First-principles data

| Crystal | Space group | Theory | Crystal density [g/cc] | Energy above the lowest-energy combination of other phases [meV per atom] |
|---|---|---|---|---|
| Y₂Mo₄O₁₅ | P2₁/c | r2SCAN+U | 3.98 | -8 |